Simulation summary

SevenNet-l3i5 (machine-learned potential) predicts that ScZr4TiGe4 [P4/m] has a formation energy of -0.80 eV per atom.
rSCAN gives SrPdCu4 [P-6m2] (remark: doubtful: it includes the strain energy of another functional's geometry) a formation energy of -0.19 eV per atom.
LDA gives TiMo2SiN2 [P4mm] (remark: doubtful: it includes the strain energy of another functional's geometry) a formation energy of -0.66 eV per atom.
LAK gives HfZrGeSe6 [P3m1] (remark: doubtful: it includes the strain energy of another functional's geometry) a formation energy of -0.52 eV per atom.
SCAN+rVV10 predicts that GdIn2 [P6/mmm] has a formation energy of -0.59 eV per atom.
rev-vdW-DF2 gives WHfS2Te2 [P-3m1] a formation energy of -0.63 eV per atom.
PET-OMat-S+D3(BJ) (machine-learned potential) gives MgCd2Hg2Se5 [R3m] a formation energy of -0.52 eV per atom.
HSE06 predicts that Cs2BaPb2Te4 [C2/m] has a formation energy of -1.05 eV per atom.
r2SCAN predicts that Sc4BiS3 [Pmmm] has a formation energy of -1.68 eV per atom.
LAK predicts that Y3CoO [P4/mbm] (remark: doubtful: it includes the strain energy of another functional's geometry) has a formation energy of -1.14 eV per atom.
r2SCAN gives Ag2SiS3 [Cc] a formation energy of -0.47 eV per atom.
rMS-RPBEl predicts that NdPt2Zn3 [P6/mmm] (remark: doubtful: it includes the strain energy of another functional's geometry) has a formation energy of -0.70 eV per atom.